DFT results

Task: estimate the DFT-r2SCAN result for the Cu–B complex (Cu(i)–B(Si)) in α-quartz SiO2 (P3221) (charge +1, C1 symmetry, local vibrational mode: the 2nd highest of 3, mostly of atoms other than the defect's B, in a phonon gap) (remark: its lab check passed, but had no case like this).
Answer: ¹¹B→¹⁰B isotope shift of the harmonic frequency for the defect's B atom 3.8 cm^-1

Task: estimate the DFT-r2SCAN result for the N–C complex (N(i)–C(Si)) in Si (charge +1, Cs symmetry, local vibrational mode: the 3rd highest of 5, mainly a stretch of Si-C).
Answer: isotopic shift in harmonic frequency on replacing the defect's ¹⁴N with ¹⁵N -1.3 cm^-1, change in harmonic wavenumber when the defect's carbon-12 atom is replaced by carbon-13 -21.3 cm^-1 and change in harmonic wavenumber when one silicon-28 atom 1.69 Å from the defect's nitrogen is replaced by silicon-30 -4.2 cm^-1

Task: estimate the DFT-r2SCAN result for the H–N complex (H(i)–N(O)) in monoclinic HfO2 (P21/c) (charge 0, at a 3-fold site of O, C1 symmetry, local vibrational mode: the highest of 2, mainly a stretch of N-H).
Answer: H→D isotope shift of the defect's harmonic vibrational frequency -918.6 cm^-1, harmonic H/D frequency ratio with the defect's H replaced by D 1.372 and isotopic shift in harmonic frequency on replacing the defect's ¹⁴N with ¹⁵N -6.8 cm^-1

Q: What does DFT-r2SCAN give for C on Si's site next to Mg on Si's site in 4H-SiC (P63mc) (4H polytype, charge 0, C1 but nearly Cs symmetry, local vibrational mode: the 4th highest of 4, mostly of atoms other than the defect's C, in a phonon gap) (remark: its lab check passed, but had no case like this; the ground state's spin is unsure)?
A: The change in harmonic wavenumber when the defect's carbon-12 atom is replaced by carbon-13 is -1.2 cm^-1.